Simulation summary

| Compound | Symmetry | Case | Method | Remark | Result |
|---|---|---|---|---|---|
| trirutile zinc tantalate (110) surface | - | - | band alignment (HSE06, as a correction to r2SCAN) | - | electron barrier height Φe from cubic SiC calculated with HSE06 0.43 eV; hole barrier height Φh from cubic-phase SiC (HSE06) 1.84 eV; minimum band offset relative to cubic SiC at the most stable surface (HSE06) 0.43 eV |
| spinel zinc gallate (100) surface | Fd-3m, no. 227 | - | band alignment (HSE06, as a correction to r2SCAN) | - | electron barrier height Φe from cubic SiC calculated with HSE06 1.17 eV; hole barrier height Φh from cubic-phase SiC (HSE06) 1.00 eV; minimum band offset relative to cubic SiC at the most stable surface (HSE06) 1.00 eV |
| SmTaO4 (samarium tantalate) | C2/c, no. 15 | (010)-oriented surface | band alignment (HSE06, as a correction to r2SCAN) | 4f levels left out | electron barrier height Φe from cubic SiC calculated with HSE06 1.67 eV; hole barrier height Φh from cubic-phase SiC (HSE06) 1.78 eV; minimum band offset relative to cubic SiC at the most stable surface (HSE06) 1.67 eV |
| O11Se2V2 (11-1) surface | C2/c, no. 15 | - | band alignment (HSE06, as a correction to r2SCAN) | - | electron barrier height Φe from cubic SiC calculated with HSE06 -1.99 eV; hole barrier height Φh from cubic-phase SiC (HSE06) 3.50 eV; minimum band offset relative to cubic SiC at the most stable surface (HSE06) -1.99 eV |
| La2O5Ti (210) surface | Pnma, no. 62 | - | band alignment (HSE06, as a correction to r2SCAN) | - | electron barrier height Φe from cubic SiC calculated with HSE06 2.86 eV; hole barrier height Φh from cubic-phase SiC (HSE06) 0.11 eV; minimum band offset relative to cubic SiC at the most stable surface (HSE06) 0.11 eV |
| CaAl2O4 (monocalcium aluminate) | P2_1, no. 4 | (10-1)-oriented surface, atoms: as cut, against: SiC | band alignment (HSE06, as a correction to r2SCAN) | - | electron barrier height Φe from cubic SiC calculated with HSE06 4.53 eV; hole barrier height Φh from cubic-phase SiC (HSE06) -0.74 eV; HSE06 minimum band offset with respect to cubic SiC -0.74 eV |
| Hf7TiO16 | P-1 | (111) surface | band alignment (HSE06, as a correction to r2SCAN) | - | electron barrier height Φe from cubic SiC calculated with HSE06 1.09 eV; hole barrier height Φh from cubic-phase SiC (HSE06) 1.35 eV; minimum band offset relative to cubic SiC at the most stable surface (HSE06) 1.09 eV |
| Hg3O9W2 (001) surface | P2_1/m, no. 11 | - | band alignment (HSE06, as a correction to r2SCAN) | - | electron barrier height Φe from cubic SiC calculated with HSE06 0.73 eV; hole barrier height Φh from cubic-phase SiC (HSE06) 0.56 eV; minimum band offset relative to cubic SiC at the most stable surface (HSE06) 0.56 eV |
| Lu2MoO6 (42-1) surface | C2/c, no. 15 | atoms: as cut, against: SiC | band alignment (HSE06, as a correction to r2SCAN) | - | electron barrier height Φe from cubic SiC calculated with HSE06 0.58 eV; hole barrier height Φh from cubic-phase SiC (HSE06) 0.64 eV; HSE06 minimum band offset with respect to cubic SiC 0.58 eV |